First-principles data

Task: estimate the DFT-r2SCAN result for cubic RuLu (space group Pm-3m) (remark: with most of the surface rearranged).
Answer: elongation of the equilibrium shape 1, flatness of the equilibrium shape 1, share of the equilibrium shape on its main form of face 85 %, mean surface energy of the equilibrium shape 1.799 J/m², formation energy of a 5 nm particle -0.193 eV per atom and sphericity of the equilibrium shape 0.96

Task: estimate the DFT-r2SCAN result for cubic OsRuZr2 (space group Fm-3m).
Answer: elongation of the equilibrium shape 1, flatness of the equilibrium shape 1, share of the equilibrium shape on its main form of face 50 %, mean surface energy of the equilibrium shape 2.494 J/m², formation energy of a 5 nm particle -0.342 eV per atom and sphericity of the equilibrium shape 0.96

Task: estimate the DFT-r2SCAN result for rocksalt scandium nitride (space group Fm-3m).
Answer: elongation of the equilibrium shape 1, flatness of the equilibrium shape 1, share of the equilibrium shape on its main form of face 100 %, mean surface energy of the equilibrium shape 1.364 J/m², formation energy of a 5 nm particle -2.036 eV per atom and sphericity of the equilibrium shape 0.81

Task: estimate the DFT-r2SCAN result for trigonal Rh3Mg2Sc (space group P-3m1).
Answer: elongation of the equilibrium shape 1.02, flatness of the equilibrium shape 1, share of the equilibrium shape on its main form of face 37 %, mean surface energy of the equilibrium shape 1.83 J/m², formation energy of a 5 nm particle -0.512 eV per atom and sphericity of the equilibrium shape 0.95

Q: What does DFT-r2SCAN give for Co2Ge (space group Pnma)?
A: The elongation of the equilibrium shape is 1.03, the flatness of the equilibrium shape is 1.01, the share of the equilibrium shape on its main form of face is 33 %, the mean surface energy of the equilibrium shape is 1.467 J/m², the formation energy of a 5 nm particle is 0.146 eV per atom and the sphericity of the equilibrium shape is 0.93.

Task: estimate the r2SCAN+rVV10 result for Ni3In2Se2 (space group R-3m).
Answer: elongation of the equilibrium shape 1, flatness of the equilibrium shape 1.35, share of the equilibrium shape on its main form of face 36 %, mean surface energy of the equilibrium shape 0.922 J/m², formation energy of a 5 nm particle -0.247 eV per atom and sphericity of the equilibrium shape 0.92

Task: estimate the DFT-r2SCAN result for tetragonal Zr8N5 (space group P-4m2).
Answer: elongation of the equilibrium shape 1.01, flatness of the equilibrium shape 1, share of the equilibrium shape on its main form of face 57 %, mean surface energy of the equilibrium shape 1.73 J/m² and formation energy of a 5 nm particle -1.296 eV per atom

Task: estimate the DFT-r2SCAN result for tetragonal In4Hf3 (space group P4/mbm) (remark: with most of the surface rearranged).
Answer: elongation of the equilibrium shape 1, flatness of the equilibrium shape 1.06, mean surface energy of the equilibrium shape 1.16 J/m², formation energy of a 5 nm particle 0.086 eV per atom and sphericity of the equilibrium shape 0.96

Q: What does r2SCAN+rVV10 give for orthorhombic GaCu3Te4 (space group Pmn21) (remark: with most of the surface rearranged)?
A: The elongation of the equilibrium shape is 1.02, the flatness of the equilibrium shape is 1.06, the share of the equilibrium shape on its main form of face is 18 %, the mean surface energy of the equilibrium shape is 0.518 J/m², the formation energy of a 5 nm particle is -0.076 eV per atom and the sphericity of the equilibrium shape is 0.96.

Q: What does DFT-r2SCAN give for hexagonal Hf4AlN3 (space group P63/mmc)?
A: The elongation of the equilibrium shape is 1.21, the flatness of the equilibrium shape is 1, the share of the equilibrium shape on its main form of face is 51 %, the mean surface energy of the equilibrium shape is 2.03 J/m², the formation energy of a 5 nm particle is -1.320 eV per atom and the sphericity of the equilibrium shape is 0.94.

Task: estimate the DFT-r2SCAN result for tetragonal Sc2BC2 (space group I4/mmm).
Answer: elongation of the equilibrium shape 1.51, flatness of the equilibrium shape 1, share of the equilibrium shape on its main form of face 71 %, mean surface energy of the equilibrium shape 1.50 J/m², formation energy of a 5 nm particle -0.541 eV per atom and sphericity of the equilibrium shape 0.82

Task: estimate the DFT-r2SCAN result for BaSi4O9 (space group P-6c2) (remark: with most of the surface rearranged).
Answer: elongation of the equilibrium shape 1, flatness of the equilibrium shape 1.08, share of the equilibrium shape on its main form of face 74 %, mean surface energy of the equilibrium shape 1.188 J/m², formation energy of a 5 nm particle -2.977 eV per atom and sphericity of the equilibrium shape 0.92

Task: estimate the r2SCAN+rVV10 result for monoclinic Pb2Rb2Te3 (space group C2/c).
Answer: elongation of the equilibrium shape 1.04, flatness of the equilibrium shape 1.04, share of the equilibrium shape on its main form of face 20 %, mean surface energy of the equilibrium shape 0.28 J/m², formation energy of a 5 nm particle -0.714 eV per atom and sphericity of the equilibrium shape 0.947

Task: estimate the DFT-r2SCAN result for orthorhombic nickel monosilicide (space group Pnma).
Answer: elongation of the equilibrium shape 1.08, flatness of the equilibrium shape 1.08, share of the equilibrium shape on its main form of face 24.9 %, mean surface energy of the equilibrium shape 1.85 J/m², formation energy of a 5 nm particle -0.303 eV per atom and sphericity of the equilibrium shape 0.96

Task: estimate the DFT-r2SCAN result for triclinic Ni7Co4Fe (space group P-1).
Answer: elongation of the equilibrium shape 1.01, flatness of the equilibrium shape 1.02, mean surface energy of the equilibrium shape 2.32 J/m², formation energy of a 5 nm particle 0.174 eV per atom and sphericity of the equilibrium shape 0.92

Task: estimate the DFT-r2SCAN result for orthorhombic IrNiO4 (space group Cmmm).
Answer: elongation of the equilibrium shape 1.09, flatness of the equilibrium shape 1.73, share of the equilibrium shape on its main form of face 41 %, mean surface energy of the equilibrium shape 1.19 J/m² and formation energy of a 5 nm particle -0.854 eV per atom

Q: What does DFT-r2SCAN give for Hf3BN2 (space group Immm)?
A: The elongation of the equilibrium shape is 1.01, the flatness of the equilibrium shape is 1.01, the mean surface energy of the equilibrium shape is 1.67 J/m², the formation energy of a 5 nm particle is -1.379 eV per atom and the sphericity of the equilibrium shape is 0.81.

Q: What does r2SCAN+rVV10 give for Mn2ZrS6 (space group P-3m1)?
A: The elongation of the equilibrium shape is 1, the flatness of the equilibrium shape is 3.98, the share of the equilibrium shape on its main form of face is 51 %, the mean surface energy of the equilibrium shape is 0.36 J/m², the formation energy of a 5 nm particle is -1.016 eV per atom and the sphericity of the equilibrium shape is 0.69.

Task: estimate the r2SCAN+rVV10 result for Sc3SnB (space group Pm-3m).
Answer: elongation of the equilibrium shape 1, flatness of the equilibrium shape 1, share of the equilibrium shape on its main form of face 50 %, mean surface energy of the equilibrium shape 1.71 J/m², formation energy of a 5 nm particle -0.429 eV per atom and sphericity of the equilibrium shape 0.93

Task: estimate the DFT-r2SCAN result for tetragonal BiLa2O2 (space group I4/mmm).
Answer: elongation of the equilibrium shape 1.1, flatness of the equilibrium shape 1, share of the equilibrium shape on its main form of face 52 %, mean surface energy of the equilibrium shape 0.71 J/m², formation energy of a 5 nm particle -2.790 eV per atom and sphericity of the equilibrium shape 0.91

Q: What does DFT-r2SCAN give for A15 SnMo3 (space group Pm-3n)?
A: The elongation of the equilibrium shape is 1, the flatness of the equilibrium shape is 1, the share of the equilibrium shape on its main form of face is 42.6 %, the mean surface energy of the equilibrium shape is 2.25 J/m², the formation energy of a 5 nm particle is 0.342 eV per atom and the sphericity of the equilibrium shape is 0.97.

Task: estimate the DFT-r2SCAN result for palmierite-type Nb2Ba3O8.
Answer: elongation of the equilibrium shape 1.08, flatness of the equilibrium shape 1, share of the equilibrium shape on its main form of face 29 %, mean surface energy of the equilibrium shape 0.635 J/m², formation energy of a 5 nm particle -3.075 eV per atom and sphericity of the equilibrium shape 0.96

Q: What does r2SCAN+rVV10 give for monoclinic Li3RbSe2 (space group C2/m)?
A: The elongation of the equilibrium shape is 1.03, the flatness of the equilibrium shape is 1.22, the share of the equilibrium shape on its main form of face is 27 %, the mean surface energy of the equilibrium shape is 0.39 J/m², the formation energy of a 5 nm particle is -1.290 eV per atom and the sphericity of the equilibrium shape is 0.903.

Q: What does DFT-r2SCAN give for ScMn2B2 (space group I4/mmm)?
A: The elongation of the equilibrium shape is 1.04, the flatness of the equilibrium shape is 1, the share of the equilibrium shape on its main form of face is 42 %, the mean surface energy of the equilibrium shape is 2.26 J/m², the formation energy of a 5 nm particle is -0.291 eV per atom and the sphericity of the equilibrium shape is 0.94.